beryllium cadmium sulfide (BeCd3S4) (space group No. 121) (uniaxial strain ∥ [110]: +2%) was studied in PBEsol, where its average electron effective mass equals 0.17 m_e.
Within OFR2, ordered Cd0.5Zn0.5Se (space group No. 38) is found to have a reflectance (589 nm) of 31.86 %, a refractive index at a wavelength of 589 nm of 3.546, a k at 589 nm of 0.384, a refractive index at a wavelength of 193 nm of 2.044 and a k at 193 nm of 2.243.
AsGaO3 (space group No. 99) was studied in vdW-DF, where its hole effective mass (harmonic mean over directions) equals 1.043 m_e.
In the lab, Fe (Fm-3m) shows an ordered moment of 0.7 μB (fcc, for Fe, metastable fcc phase). fcc Fe was studied in HSE06, where its electronic density of states near the Fermi level (within about 0.2 eV) equals 0.514 states/eV per atom, its spin polarization near E_F equals -59.48 % and its highest spin magnetic moment among all atomic sites equals 3.056 Bohr magnetons.
Within r2SCAN, CuMo8 (space group I4/mmm) (+0.5% uniaxial strain along [110]) is found to have a mean ε_trans of -0.176 %.
cadmium mercury zinc telluride (CdHgZnTe3) (space group No. 156) was studied in MACE-MPA-0 (machine-learned potential), where its bulk elastic modulus equals 37 GPa.
Within LDA, lithium platinum hydride (Li2PtH6) (space group No. 225) (uniaxial strain ∥ [110]: -1%) is found to have a strain energy E_s of 0.222 meV per atom and a tension-positive uniaxial stress of -0.757 GPa.
cubic perovskite SrTaO3 (under biaxial strain of +3% in the (110) plane) was studied in r2SCAN+SOC, where its electronic density of states near the Fermi level (within about 0.2 eV) equals 0.238 states/eV per atom, its strain energy E_s equals 21.19 meV per atom and its mean in-plane normal stress in the tension-positive convention equals 8.478 GPa.
cesium copper fluoride (CsCuF4) (space group No. 123) was studied in r2SCAN, where its electronic density of states near the Fermi level (within about 0.2 eV) equals 0.234 states/eV per atom.
Within HSE06, potassium manganese bismuth chloride (KMnBiCl6) (space group No. 149) (opposite spins on successive (0001) layers) is found to have a net magnetization of 0.00 Bohr magnetons per atom.
Within PBEsol+SOC, the Ti-Au-Ga compound TiAu2Ga (space group No. 123) is found to have an electronic density of states near the Fermi level (within about 0.2 eV) of 0.687 states/eV per atom, a highest spin magnetic moment among all atomic sites of 0.619 Bohr magnetons and a largest single-atom μ_orb (magnitude) of 0.021 Bohr magnetons.
Within PET-OMAD-S (machine-learned potential), CuSnBi2 (space group I-42d) is found to have a bulk elastic modulus of 45 GPa.
Within HLE17, the W-Mn-Pt-Ni compound W2MnPtNi2 (space group No. 99) (remark: not the ground state) is found to have an electronic density of states near the Fermi level (within about 0.2 eV) of 0.596 states/eV per atom, a spin polarization near E_F of 0.33 % and a highest spin magnetic moment among all atomic sites of 3.986 Bohr magnetons.
copper niobium vanadium oxide (Cu2NbVO6) (space group No. 146) (uniaxial strain ∥ [0001]: -1.5%) was studied in SevenNet-l3i5+D3(BJ) (machine-learned potential), where its strain energy E_s equals 0.875 meV per atom and its tension-positive uniaxial stress equals -1.749 GPa.
Within r2SCAN, yttrium niobium selenide (YNbSe4) (space group No. 88) is found to have an average volume per atom of 26.5 Å³/atom.
Within HSE06, the V-Pd-Pt compound VPdPt (space group No. 42) (remark: doubtful: it includes the strain energy of another functional's geometry) is found to have a formation energy from the elements of -0.51 eV per atom.
Within LAK, CdHg2SSe2 (space group Imm2) (remark: doubtful: it includes the strain energy of another functional's geometry) is found to have a formation energy from the elements of -0.32 eV per atom.
the Cu-Au-Ga-Bi compound CuAu5Ga2Bi2 (space group No. 156) was studied in PBEsol, where its calculated density equals 12.44 g cm⁻³, its average nearest-neighbor distance ⟨d_NN⟩ equals 2.665 Å, its unit-cell edge length a equals 4.392 Å, its c lattice constant equals 12.83 Å and its average Cu-site bond length (7 nearest neighbors) equals 2.753 Å.
When unstrained NbN (NaCl type, Fm-3m) is measured, the density is 8.4 g/cm³. When unstrained NbN (δ', anti-NiAs type, P63/mmc) is measured, a = 2.968, c = 5.535 Å (nominal formula, NbNx). Within r2SCAN, δ′-NbN (uniaxial strain ∥ [11-20]: +3%) is found to have a unit-cell edge length a of 2.972 Å, a c lattice constant of 5.554 Å, a calculated density of 8.203 g cm⁻³, an average nearest-neighbor distance ⟨d_NN⟩ of 2.200 Å, a shortest Nb–X distance (X in the first shell) of 2.200 Å and a maximum first-shell bond length around niobium of 2.231 Å.
A nanosheet of GeGa2Se4 was studied in LDA (VWN), where its electronic density of states near the Fermi level (within about 0.2 eV) equals 0.205 states/eV per atom.
Ca2AuO2I (space group No. 166) was studied in PBEsol, where its average volume per atom equals 20.9 Å³/atom.
Within r2SCAN, the Ti-Cu-Cd compound TiCu4Cd (space group No. 216) is found to have an electronic density of states near the Fermi level (within about 0.2 eV) of 0.325 states/eV per atom, a Voigt–Reuss–Hill shear modulus of 68.70 GPa, a Young's modulus (Voigt–Reuss–Hill average) of 177.7 GPa, a stiffness matrix element C11 of 219.3 GPa, a stiffness matrix element C12 of 105.4 GPa and a stiffness matrix element C44 of 77.87 GPa.
Within MS-B86bl, SrCu (space group Pm-3m) is found to have an electronic density of states near the Fermi level (within about 0.2 eV) of 0.803 states/eV per atom, a Fermi-surface average of v_F of 5.919 10⁵ m/s and a relative total energy (P63/mmc phase taken as zero) of 189.3 meV per atom.
potassium strontium cadmium telluride (K2SrCd2Te4) (space group No. 12) (under biaxial strain of -1.6% in the (010) plane) was studied in HSE06, where its maximum first-shell bond length around tellurium equals 2.970 Å and its perpendicular strain ε_⊥ along the (010) normal equals 0.702 %.
Within PBEsol, Na4CuP2 (space group R-3m) is found to have an electronic density of states near the Fermi level (within about 0.2 eV) of 0.497 states/eV per atom.
Within OFR2, the Cr-Ir-Ni compound CrIr2Ni9 (space group No. 123) is found to have a net magnetization of 0.21 Bohr magnetons per atom.
the Co-Cu compound CoCu3 (space group No. 221) (↑↑↓↓ spin order) was studied in HSE06, where its theoretical E_gap equals 0.00 eV.
the Cr-Mo-Pt compound CrMoPt6 (space group No. 187) was studied in PBEsol, where its average volume per atom equals 14.7 Å³/atom.
CdZrN2 (space group I41/amd) was studied in LDA, where its average volume per atom equals 12.5 Å³/atom.
Within r2SCAN, zirconium iridium platinum silicide (Zr2IrPt3Si4) (space group No. 115) is found to have a calculated density of 11.13 g cm⁻³, an average nearest-neighbor distance ⟨d_NN⟩ of 2.491 Å, a unit-cell edge length a of 3.880 Å, a c lattice constant of 10.62 Å and a mean distance between the Pt site and its first-shell neighbors of 2.426 Å.
Within PBE0-1/3, neptunium copper sulfide (NpCuS2) (space group No. 14) is found to have a net magnetization of 1.00 Bohr magnetons per atom.
Within PBEsol+DMFT, titanium vanadium oxide (TiVO4) (space group No. 109) is found to have a maximum dynamically screened moment of a d shell in the paramagnetic state of 0.753 Bohr magnetons, a largest instantaneous d-electron local moment of 1.572 Bohr magnetons and a mass enhancement factor of 2.169.